Simulation summary

TiBr2 (titanium dibromide), isolated sheet / WC (remark: doubtful: the gap is so narrow that the bands may be inverted) / me*: 1.15 m₀
BiMn2CuSe4 in No. 8 / LDA / me*: 0.89 m₀
Al2GaInN4 in No. 111, [001] axis strained by +1.6%, remaining dimensions unchanged / LDA / me*: 0.21 m₀
Cd7MgS6Se2 in No. 156 / LDA / me*: 0.09 m₀
Al2Ga2InP5 in No. 160 / GGA-PBEsol (remark: doubtful) / me*: 0.36 m₀
HfAl2CaO6 in No. 44 / GGA-PBEsol / me*: 1.09 m₀
Al4Ga4P3As5 in No. 6, [010] axis strained by +1.6%, remaining dimensions unchanged / r²SCAN / me*: 0.18 m₀
ordered Ge0.625Si0.375 in No. 160, [0001] axis strained by +2.25%, remaining dimensions unchanged / LAK / me*: 0.17 m₀